Compound, Symmetry, Method, 44 component of the elastic stiffness tensor in Voigt notation [GPa], 55 component of the elastic stiffness tensor in Voigt notation [GPa], 66 component of the elastic stiffness tensor in Voigt notation [GPa]
ScRu2B3, Cmcm, r²SCAN, 153, 173, 158